DFT results

- Zn4Si2O7(OH)2·H2O (Imm2): at 0 K, r²SCAN+rVV10 largest component of the clamped Pockels tensor 0.91 pm/V, max. n³r^S 4.0 pm/V, best-direction ratio of clamped n³r to the dielectric constant along the field 0.74 pm/V
- LaNbO6Ti (P212121): at 0 K, r²SCAN largest component of the clamped Pockels tensor 5.56 pm/V, clamped n³r along the optimal direction 65.4 pm/V, max. n³r^S/ε (ε parallel to the field) 1.13 pm/V